calcium-doped ZrO2, antipolar orthorhombic phase (Pbca), 6.25% of cation sites doped, 3.12% of oxygen sites vacant as compensation (0% biaxial strain relative to the polar phase's (111) plane, lowest-energy orientation for this phase, one Zr30Ca2O62 SQS cell) was studied in r2SCAN+rVV10 (remark: not checked against measurements), where its calculated band gap Eg (counting any defect levels) equals 4.0 eV.
The N-Li pair (N_O–Li_i) in quartz (silica) in No. 154 (charge +1, spin 1/2, about C1 symmetry, nucleus: N with 2 Si at 1.72 to 1.73 Å and 1 Li at 2.00 Å, part of the defect and with the most spin) was studied in r2SCAN on HSE06 geometries (remark: in a test radical the isotropic part was over 25% off the all-electron value), where its a_iso(¹⁴N) equals 49.6 MHz and its axial part b of the ¹⁴N hyperfine interaction (A∥ = a_iso + 2b) equals 39.5 MHz.
the reaction Ru(EtCp)(dmpd)* → Ru(dmpd)* + (EtCp)* on Ru(10-11) (dmpd: 2,4-dimethylpentadienyl) was studied in RPBE//rev-vdW-DF2 (remark: a lower path, on which other bonds change too, may exist; DFT didn't follow the whole path; the reactant is unbound in this method, so this means little), where its activation energy (Ea) relative to the adsorbed reactant state equals 0.95 eV.
Within DD-r2SCAN, the Ca-Cl pair (Ca_Al–Cl_O) in sapphire (alumina) (lowest formation energy configuration for each q) (remark: not checked against measurements) is found to have a lowest principal value of the force dipole tensor at defect charge q = 0 (positive when it dilates the crystal) of 25.9 eV, a median of the three elastic dipole tensor eigenvalues for the defect with charge 0 (positive when the crystal tends to expand) of 42.1 eV and a largest eigenvalue of the defect force-dipole tensor at charge 0 (positive when the defect expands the lattice) of 46.9 eV.
A Zn atom (bonded to 3 O and 1 H; to 4 O without the defect; 1.71 Å from the defect) at an O vacancy holding one H (charge +1; as H on metal; the missing O was bonded to 1 In and 2 Zn; nearest metals Zn at 1.8 Å, Zn at 1.9 Å, In at 2.4 Å, In at 3.4 Å and Zn at 3.5 Å) in amorphous indium-zinc oxide (1:1 In:Zn) was studied in DFT (r2SCAN) (remark: not checked against measurements; a learned potential made the glass; without the cell's charged background, about 0.2 eV higher per unit of positive charge; with the core hole its sign may differ), where its initial-state chemical shift of the Zn 1s binding energy from its mean in the defect-free film equals 0.55 eV and its initial-state Zn 1s core-level binding energy shift relative to the same atom in the defect-free structure equals 0.83 eV.
The ligand transfer Cl* + Hacac → acac* + HCl, which hands acac to a top Ga atom (originally bonded to 3 N and 2 Cl) on (0001) surface of GaN with an Cl : top-Ga ratio of 3 : 4 (1.05 nm² surface cell) was studied in transition-state theory on rev-vdW-DF2//r2SCAN+rVV10 (remark: r2SCAN+rVV10 missed its lab check on barriers; a higher saddle may lie on the way; other bonds change too; the polar slab has an unscreened field), where its common logarithm of the elementary-step rate constant in s⁻¹ at 150 °C, referenced to the adsorbed state equals -1.8, its common logarithm of the elementary-step rate constant in s⁻¹ at 250 °C, referenced to the adsorbed state equals 0.8 and its common logarithm of the elementary-step rate constant in s⁻¹ at 350 °C, referenced to the adsorbed state equals 2.6.
Within LAK on r2SCAN geometries, a Zn atom (bonded to 4 O; 2.43 Å from the defect) at an O vacancy (charge +2; the missing O was bonded to 1 Ga and 2 Zn; nearest metals Zn at 2.3 Å, Zn at 2.4 Å, Zn at 2.9 Å, Ga at 3.0 Å and Ga at 3.1 Å) in amorphous In-Ga-Zn-O (In:Ga:Zn = 1:3:6) (remark: such values missed their lab check; a learned potential made the glass; includes a lasting rearrangement of the glass) is found to have a C_Q(⁶⁷Zn) of 38.1 MHz.
Within r2SCAN+rVV10, a short-circuited Mo(110)/Hf0.5Zr0.5O2(001)/Mo(110) capacitor with a polar Pca2_1 film (8 cation planes thick, ordered alloy, bcc Mo strained to fit the film, abrupt single-domain model, polarization counted from cubic fluorite, with 1 O added for each outermost cation at its top interface) (remark: not checked against measurements) is found to have a shift in the average of the top and bottom electron barriers on switching the polarization from down to up of -0.13 eV.
Within hybrid DFT (HSE06), Mo at the Ba position (Mo_Ba) in rhombohedral barium titanate (remark: a charge may not be stable; less sure for a partly filled d or f shell; the host's gap is unsure) is found to have a (+2/+1) thermodynamic transition level above the valence band edge of 2.62 eV and a (+2/+1) thermodynamic transition level below the conduction band edge of 1.53 eV.
Within DD-PBE0 on HSE06 geometries, the W-vacancy pair (W_Hf–Vac_Hf) in ordered Hf0.5Zr0.5O2 in No. 7 (polar orthorhombic phase, Hf and Zr in alternate (001) planes, charge -3, spin 1/2, about C1 symmetry, nucleus: Zr with 7 O at 2.04 to 2.27 Å, 3.49 Å from the atom with the most spin) (remark: hardly checked against measurements for such a metal; the isotropic part lacks core polarization) is found to have a ⁹¹Zr anisotropic hyperfine coupling constant b (A∥ = a + 2b) of 0.30 MHz.
Within LAK on r2SCAN geometries, a Zn atom (bonded to 3 O and 1 H; to 4 O without the defect; 1.75 Å from the defect) at an O vacancy with one H 3.2 Å away (charge -1; as H on metal; the missing O was bonded to 4 Zn; the metals nearest to the vacant site are Zn at 1.5 Å, Zn at 1.6 Å, Zn at 2.0 Å, Zn at 2.7 Å and Zn at 3.2 Å) in amorphous indium-zinc oxide (1:3 In:Zn) (remark: such values missed their lab check; a learned potential made the glass; it may ionize in a larger cell; metals trap two of the electrons, and in HSE06 such forms are almost never as stable as charge +1) is found to have a C_Q(⁶⁷Zn) of 22.7 MHz.
The Mg-vacancy pair (Mg_Ga–Vac_P) in zinc-blende gallium phosphide in No. 216 (charge +1, spin 1/2, about C3v symmetry, nucleus: P with 4 Ga at 2.32 to 2.39 Å, 2.32 Å from the atom with the most spin, mean of 3 alike) was studied in hybrid DFT (HSE06) (remark: this charge is never the stable one; the isotropic part lacks core polarization), where its A_iso(³¹P) equals 2.34 MHz and its b(³¹P) (A∥ = a + 2b) equals 5.87 MHz.
Within hybrid DFT (HSE06), Nb at the Cd position (Nb_Cd) in hexagonal cadmium selenide (remark: spin-orbit coupling matters here, and is left out; less sure for a partly filled d or f shell; a charge may not be stable) is found to have a (+3/+2) thermodynamic transition level above the valence band edge of 0.22 eV and a (+3/+2) thermodynamic transition level below the conduction band edge of 1.36 eV.
Within hybrid DFT (HSE06), C on Si's site next to Hf on Si's site in β-Si3N4 in P63/m (charge -1, spin 1/2, about Cs symmetry, nucleus: Si with 4 N at 1.73 to 1.74 Å, 2.65 Å from the atom with the most spin, mean of 2 alike) (remark: the isotropic part lacks core polarization) is found to have a ²⁹Si isotropic hyperfine coupling constant of -28.7 MHz and an A_dip(²⁹Si) (A∥ = A_iso + 2A_dip) of -1.91 MHz.
Within RPBE, cubic cobalt aluminide (CoAl) in No. 221 (shear plane (110), shear direction [001], remaining stresses zero) is found to have a shear stress based on instantaneous area at a shear strain γ of 1.4% of 1.90 GPa, a shear stress based on instantaneous area at a shear strain γ of 3.5% of 4.69 GPa, a shear stress based on instantaneous area at a shear strain γ of 7% of 9.04 GPa, a shear stress based on instantaneous area at a shear strain γ of 10.5% of 12.8 GPa, a shear stress based on instantaneous area at a shear strain γ of 14% of 15.9 GPa and a shear stress based on instantaneous area at a shear strain γ of 17.5% of 18.0 GPa.
GaN (space group P63mc) doped with 1.2×10²¹ cm⁻³ Y (2.78% of the Ga sublattice) (periodically repeated neutral dopants, lattice constants fixed at the undoped r2SCAN values, no SOC) was studied in DFT (r2SCAN) (remark: not checked against measurements), where its energy shift of the top of the valence band on doping, with the cores of the host atoms lined up equals -0.042 eV, its VBM spectral weight equals 98 %, its Y character of the VBM equals 1.1 %, its shift of the conduction band minimum on doping, referenced to the host atomic cores equals 0.046 eV, its retained spectral weight at the conduction band minimum (CBM) equals 96 % and its CBM weight on Y equals 1.1 %.
A Zn atom (neighbours O at 1.99, 2.02 and 2.06 Å; H at 1.61 Å; nearest metal Zn at 2.69 Å; 1.61 Å from the defect) at an O vacancy holding one H (charge -1; as H on metal; the missing O was bonded to 2 In and 2 Zn; nearest metals In at 1.4 Å, In at 2.3 Å, Zn at 2.4 Å, Zn at 3.1 Å and Zn at 3.1 Å) in amorphous In-Ga-Zn-O (In:Ga:Zn = 2:1:3) was studied in DFT (r2SCAN) (remark: such values missed their lab check; a learned potential made the glass; it may ionize in a larger cell; metals trap two of the electrons, and in HSE06 such forms are almost never as stable as charge +1), where its C_Q(⁶⁷Zn) equals -20.0 MHz and its EFG asymmetry parameter η equals 0.75.
Mo((CH3)3CN)2(N(CH3)2)2 adsorbed on Si-terminated tetragonal MoSi2(112) precovered with 4.8 H per nm² (1.65 nm² cell) was studied in RPBE//rev-vdW-DF2 (remark: the same calculation in rev-vdW-DF2 missed its lab check on clean surfaces), where its binding energy to the surface (negative if bound) equals 0.41 eV and its E_ads − E_ads(clean surface), positive if weaker equals 0.47 eV.
Within PBEsol on HSE06 geometries, In on Sn's site next to In on Sn's site in rutile SnO2 in P42/mnm (charge 0, spin 1, about Cs symmetry, nucleus: Sn with 6 O at 2.01 to 2.18 Å, 3.96 Å from the atom with the most spin) (remark: not a gapped ground state in this method) is found to have a ∫(ρ↑ − ρ↓) dV over the atom's Voronoi cell of -0.006 electrons.
Within r2SCAN-D4/SMD//B3LYP-D4 with no outer waters and a literature proton hydration energy, the aqueous equilibrium [Pb(C4H4O6)(H2O)] ⇌ [Pb(C4H3O6)(H2O)]⁻ + H⁺ (ligand, in any protonation state: L-tartrate) (remark: the same calculation in ωB97M-V/SMD missed its lab check; the method's mean absolute error on like measurements is 4.0 log units) is found to have a pK_a at 25 °C of 7.7.
The reaction Si-C + HCl → Si-Cl + H-C of one molecule with one Si-C bond in a-SiC:H with 42 at.% H (modeled as Si40C44H60) (at a representative 1.92 Å Si–C bond, with the attacked Si coordinated by 4 C, and the leaving C by 2 H and 2 Si at 103°, 109° and 120° to that bond) was studied in PBE0-D3(BJ) on r2SCAN+rVV10 geometries (remark: the glass is a bond-switching model), where its calculated Eg(Γ) before the molecule arrives equals 4.47 eV, its calculated cell bandgap at the Γ point with the molecule adjacent, prior to reaction equals 4.48 eV, its calculated Eg(Γ) at the transition state equals 4.42 eV and its calculated Γ-point band gap of the product supercell equals 4.17 eV.
An O atom (bonded to 2 In and 2 Zn at 1.88 to 2.48 Å) in amorphous In-Ga-Zn oxide (In:Ga:Zn = 3:2:1) (defect-free, quenched sample 5) was studied in DFT (r2SCAN) (remark: such values missed their lab check; a learned potential made the glass; the sign means little, as η is near 1), where its nuclear quadrupole coupling constant C_Q of ¹⁷O equals -1.49 MHz and its EFG asymmetry parameter η equals 0.97.
Within r2SCAN ΔSCF on HSE06 geometries, an O atom (bonded to 1 Si at 1.68 Å and 2 Al at 1.89 to 1.97 Å; 2.3 Å from the defect's centre; 0.6 Å into the amorphous SiO2 from the interface) at an O vacancy with added H (charge -1; 1.4 Å into the amorphous Al2O3 from the interface) in a stack of amorphous SiO2 capped with amorphous Al2O3 (remark: atoms' shifts narrowly missed their lab check; one small model of the interface; includes a wider rearrangement of the stack; includes this model's interface dipole) is found to have a ΔBE(O 1s) vs. the interior mean of defect-free amorphous Al2O3 of 0.60 eV.
hexagonal indium nitride (InN) in No. 186 (wurtzite-type, stretched along [0001] with transverse and shear stresses relaxed to zero) was studied in DFT (r2SCAN) (remark: this method missed its lab check), where its ideal tensile strength (first maximum of the true stress) equals 25.0 GPa and its normalised ideal strength σid/E equals 0.138.
Within HSE06 ΔSCF, a Si atom (bonded to 3 Si at 2.36 to 2.43 Å; 2.1 Å from the defect's centre; 7.5 Å into the Si from the other interface) at a Si vacancy (charge -2; 7.5 Å into the Si from the interface) in a stack of pseudomorphic Si0.75Ge0.25 layer on the Si(001) substrate (remark: atoms' shifts narrowly missed their lab check; one small model of the interface; the frozen core made Si's shifts 12% too large in test molecules; includes this model's interface dipole) is found to have a Si 2p core-level shift relative to the mean binding energy inside defect-free Si0.75Ge0.25 of -0.94 eV.
An O atom (bonded to 1 In and 2 Ga; 2.60 Å from the defect) at an O vacancy (charge 0; the missing O was bonded to 3 Ga; nearest metals Ga at 1.5 Å, Ga at 1.5 Å, Ga at 3.4 Å, Ga at 3.7 Å and Ga at 3.7 Å) in amorphous indium-gallium oxide (1:5 In:Ga) was studied in LAK on r2SCAN geometries (remark: such values missed their lab check; a learned potential made the glass; includes a lasting rearrangement of the glass), where its nuclear quadrupole coupling constant C_Q of ¹⁷O equals 4.80 MHz.
Within r2SCAN (VASP), La_Ag at the (111) CTB in cubic silver (Ag) in No. 225 is found to have a net atomic charge of La from Bader analysis, site nearest the fault plane of 1.4 e, a minimum La–Ag separation for the site nearest the fault plane of 3.018 Å, a La off-site displacement (site nearest the fault plane) of 0.00 Å, a Bader charge on La in the bulk-like region far from the fault of 1.4 e, a smallest lanthanum–silver separation well away from the fault of 3.016 Å and an off-center displacement of La far from the fault of 0.00 Å.
Within DFT (r2SCAN), diffusion of interstitial In in tetragonal dimolybdenum nitride (Mo2N) in No. 141 is found to have an indium Bader net charge in the minimum-energy state of -0.12 e, a μ(In) in the lowest-energy state of 0 μB, a defect-induced volume change upon relaxation, lowest-energy state of 24.1 Å^3, a shortest In–Mo interatomic distance in the most stable configuration of 2.46 Å and a shortest In–N interatomic distance in the most stable configuration of 2.84 Å.
Y at the Mo position (Y_Mo) in cubic trimolybdenum silicide (Mo3Si) in No. 223 was studied in DFT (r2SCAN), where its net Bader charge of yttrium equals 1.20 e, its atomic magnetic moment of yttrium equals 0 μB, its defect relaxation volume equals 8.6 Å^3, its d_min(Y-Mo) equals 2.50 Å and its d_min(Y-Si) equals 2.80 Å.
Within r2SCAN + harmonic transition-state theory, diffusion of interstitial Br in hexagonal tantalum nitride (TaN) in No. 187 (kick-out configuration with Br in place of N at the energy minimum, transport along the fastest axis [001]) (remark: not checked against measurements; the small cell strains the interstitial, raising its energy; the small cell strains the saddle, raising its energy; a lower path may have been missed; most of the impurity would be trapped at vacancies, so a measured diffusivity would be lower; reaching this path from the most stable site may cost more) is found to have a log₁₀ D (D in m²/s) at 100 °C of -79.5, a log₁₀ D (D in m²/s) at 400 °C of -47.0, a log₁₀ D (D in m²/s) at 800 °C of -32.1, an apparent activation energy of the diffusion coefficient at 400 °C of 5.37 eV and a base-10 logarithm of the Arrhenius prefactor for diffusion in m²/s at 400 °C of -6.8.
Within DFT (r2SCAN), the Hf-O pair (Hf_Y–O_i) in C-type yttrium oxide (charge -1, on the Y site with 6 O at 2.25 to 2.33 Å, atom: Hf with 7 O at 2.06 to 2.45 Å, part of the defect) is found to have a ground-state Bader charge of Hf of 2.63 e.
A (100) slab of cubic aluminum phosphide (AlP) in No. 216 (19.2 Å slab cut with a step profile, in-plane cell lengths 5.47 and 5.47 Å, Al lying 1.46 Å inward of the outermost atom) was studied in DFT (r2SCAN) (remark: may depend on the slab's thickness), where its Bader charge equals 2.09 e and its d_min(Al-P) equals 2.381 Å.